Q: What does PBEsol give for wurtzite AlN with Mg on 25% of the cation sites and Hf on 25% of the cation sites, with the dopants confined to every second basal plane (stress-free, Al24Mg12Hf12N48 cell)?
A: The static dielectric tensor component ε$_{11}$ = ε$_{22}$ at constant strain (3 ∥ c) is 10.33 and the ε$_{33}$^S (static) is 12.69.

Q: What does PBEsol give for Sc-substituted wurtzite GaN (33.3% cation-site substitution) ((0001) thin film under 0% biaxial strain, one quasirandom Ga$_{32}$Sc$_{16}$N$_{48}$ supercell) (remark: not checked against measurements)?
A: The static dielectric tensor component ε$_{11}$ = ε$_{22}$ at constant strain (3 ∥ c) is 11.26 and the ε$_{33}$^S (static) is 13.89.

Q: What does r2SCAN give for charge-compensated wurtzite Al$_{0.83}$Sc$_{0.17}$N with 4.17% of the cation sites and 4.17% of the N sites vacant (fully relaxed, single Al$_{38}$Sc$_{8}$N$_{46}$ SQS)?
A: The static dielectric tensor component ε$_{11}$ = ε$_{22}$ at constant strain (3 ∥ c) is 8.79 and the ε$_{33}$^S (static) is 12.68.

Q: What does PBEsol give for Gd-substituted wurtzite Al$_{0.67}$Sc$_{0.33}$N (4.17% cation-site substitution) (fully relaxed, single Al$_{30}$Sc$_{16}$Gd$_{2}$N$_{48}$ SQS)?
A: The static dielectric tensor component ε$_{11}$ = ε$_{22}$ at constant strain (3 ∥ c) is 10.38 and the ε$_{33}$^S (static) is 14.68.

Task: estimate the LDA result for wurtzite-type GaN with strontium substituted on 12.5% and zirconium on 12.5% of the cation sites (fully relaxed, single Ga$_{36}$Sr$_{6}$Zr$_{6}$N$_{48}$ SQS) (remark: not checked against measurements).
Answer: static dielectric tensor component ε$_{11}$ = ε$_{22}$ at constant strain (3 ∥ c) 12.32 and ε$_{33}$^S (static) 13.88

Q: What does r2SCAN give for In-substituted wurtzite AlN (8.33% cation-site substitution) ((0001) thin film under -2% biaxial strain, one quasirandom Al$_{44}$In$_{4}$N$_{48}$ supercell) (remark: not checked against measurements)?
A: The static dielectric tensor component ε$_{11}$ = ε$_{22}$ at constant strain (3 ∥ c) is 7.78 and the ε$_{33}$^S (static) is 9.16.

Task: estimate the HSE06 result for Sc-substituted wurtzite AlN (41.7% cation-site substitution) (fully relaxed, single Al$_{28}$Sc$_{20}$N$_{48}$ SQS).
Answer: static dielectric tensor component ε$_{11}$ = ε$_{22}$ at constant strain (3 ∥ c) 9.54 and ε$_{33}$^S (static) 13.82

Task: estimate the PBEsol result for w-Al$_{0.75}$Sc$_{0.25}$N with 12.5% O on the anion sublattice and 4.17% compensating vacancies on the cation sublattice (fully relaxed, single Al$_{34}$Sc$_{12}$N$_{42}$O$_{6}$ SQS).
Answer: static dielectric tensor component ε$_{11}$ = ε$_{22}$ at constant strain (3 ∥ c) 9.24 and ε$_{33}$^S (static) 12.45

Task: estimate the r2SCAN result for wurtzite-type AlN with magnesium substituted on 8.33% and silicon on 8.33% of the cation sites ((0001) thin film under -1% biaxial strain, one quasirandom Al$_{40}$Mg$_{4}$Si$_{4}$N$_{48}$ supercell) (remark: not checked against measurements).
Answer: static dielectric tensor component ε$_{11}$ = ε$_{22}$ at constant strain (3 ∥ c) 7.79 and ε$_{33}$^S (static) 9.17

Task: estimate the r2SCAN result for wurtzite GaN with Gd on 33.3% of the cation sites (stress-free, one quasi-random Ga32Gd16N48 cell) (remark: not checked against measurements).
Answer: static dielectric tensor component ε$_{11}$ = ε$_{22}$ at constant strain (3 ∥ c) 12.04 and ε$_{33}$^S (static) 15.15

Task: estimate the LDA result for P6_3mc AlN ((0001) thin film under 0% biaxial strain) (remark: not checked against measurements).
Answer: static dielectric tensor component ε$_{11}$ = ε$_{22}$ at constant strain (3 ∥ c) 8.05 and ε$_{33}$^S (static) 9.53

Q: What does LDA give for Mg-substituted wurtzite ZnO (50% cation-site substitution) ((0001) thin film under +1% biaxial strain, one quasirandom Zn$_{24}$Mg$_{24}$O$_{48}$ supercell) (remark: not checked against measurements)?
A: The static dielectric tensor component ε$_{11}$ = ε$_{22}$ at constant strain (3 ∥ c) is 7.03 and the ε$_{33}$^S (static) is 8.34.

Task: estimate the PBEsol result for wurtzite Al0.75Sc0.25N with Y on 16.7% of the cation sites ((0001) film at -3% biaxial strain, one quasi-random Al28Sc12Y8N48 cell) (remark: not checked against measurements).
Answer: static dielectric tensor component ε$_{11}$ = ε$_{22}$ at constant strain (3 ∥ c) 10.76 and ε$_{33}$^S (static) 13.45

Q: What does LDA give for wurtzite-structure AlN with an overall cation-site B fraction of 8.33% and the dopants placed only in every other basal plane (Al$_{44}$B$_{4}$N$_{48}$ supercell, cell shape and volume relaxed to zero stress)?
A: The static dielectric tensor component ε$_{11}$ = ε$_{22}$ at constant strain (3 ∥ c) is 8.53 and the ε$_{33}$^S (static) is 9.74.

Task: estimate the PBEsol result for Sc-substituted wurtzite AlN (16.7% cation-site substitution) ((0001) thin film under -2% biaxial strain, one quasirandom Al$_{40}$Sc$_{8}$N$_{48}$ supercell) (remark: not checked against measurements).
Answer: static dielectric tensor component ε$_{11}$ = ε$_{22}$ at constant strain (3 ∥ c) 8.92 and ε$_{33}$^S (static) 10.81

Task: estimate the r²SCAN+rVV10 result for wurtzite-type Al$_{0.67}$Sc$_{0.33}$N with magnesium substituted on 4.17% and titanium on 4.17% of the cation sites (fully relaxed, single Al$_{28}$Sc$_{16}$Ti$_{2}$Mg$_{2}$N$_{48}$ SQS).
Answer: static dielectric tensor component ε$_{11}$ = ε$_{22}$ at constant strain (3 ∥ c) 9.74 and ε$_{33}$^S (static) 13.83

Q: What does r²SCAN+rVV10 give for wurtzite GaN alloyed with Mg at 2.08% of the metal sites and O at 2.08% of the non-metal sites (fully relaxed, single Ga$_{47}$MgN$_{47}$O SQS) (remark: not checked against measurements)?
A: The static dielectric tensor component ε$_{11}$ = ε$_{22}$ at constant strain (3 ∥ c) is 9.51 and the ε$_{33}$^S (static) is 10.56.

Q: What does r²SCAN+rVV10 give for wurtzite-type AlN with magnesium substituted on 8.33% and zirconium on 8.33% of the cation sites ((0001) thin film under -3% biaxial strain, one quasirandom Al$_{40}$Mg$_{4}$Zr$_{4}$N$_{48}$ supercell) (remark: not checked against measurements)?
A: The static dielectric tensor component ε$_{11}$ = ε$_{22}$ at constant strain (3 ∥ c) is 8.32 and the ε$_{33}$^S (static) is 10.30.

Task: estimate the r2SCAN result for wurtzite ZnO with Mg on 66.7% of the cation sites ((0001) film at -2% biaxial strain, one quasi-random Mg32Zn16O48 cell) (remark: not checked against measurements).
Answer: static dielectric tensor component ε$_{11}$ = ε$_{22}$ at constant strain (3 ∥ c) 6.06 and ε$_{33}$^S (static) 6.88

Task: estimate the r2SCAN result for wurtzite ZnO with Be on 8.33% of the cation sites ((0001) film at -2% biaxial strain, one quasi-random Zn44Be4O48 cell) (remark: not checked against measurements).
Answer: static dielectric tensor component ε$_{11}$ = ε$_{22}$ at constant strain (3 ∥ c) 8.38 and ε$_{33}$^S (static) 9.18

Q: What does HSE06 give for wurtzite AlN with zirconium substituted on 6.25% of cation sites and a compensating cation-vacancy concentration of 2.08% of cation sites (fully relaxed, single Al$_{44}$Zr$_{3}$N$_{48}$ SQS)?
A: The static dielectric tensor component ε$_{11}$ = ε$_{22}$ at constant strain (3 ∥ c) is 8.29 and the ε$_{33}$^S (static) is 11.67.

Q: What does r2SCAN give for Gd-substituted wurtzite AlN (33.3% cation-site substitution) ((0001) thin film under 0% biaxial strain, one quasirandom Al$_{32}$Gd$_{16}$N$_{48}$ supercell) (remark: not checked against measurements)?
A: The static dielectric tensor component ε$_{11}$ = ε$_{22}$ at constant strain (3 ∥ c) is 10.87 and the ε$_{33}$^S (static) is 13.88.

Task: estimate the PBEsol result for wurtzite-type GaN with strontium substituted on 4.17% and hafnium on 4.17% of the cation sites (fully relaxed, single Ga$_{44}$Sr$_{2}$Hf$_{2}$N$_{48}$ SQS) (remark: not checked against measurements).
Answer: static dielectric tensor component ε$_{11}$ = ε$_{22}$ at constant strain (3 ∥ c) 10.66 and ε$_{33}$^S (static) 12.22

Q: What does LDA give for B-substituted wurtzite GaN (8.33% cation-site substitution) ((0001) thin film under +2% biaxial strain, one quasirandom Ga$_{44}$B$_{4}$N$_{48}$ supercell) (remark: not checked against measurements)?
A: The static dielectric tensor component ε$_{11}$ = ε$_{22}$ at constant strain (3 ∥ c) is 10.54 and the ε$_{33}$^S (static) is 11.12.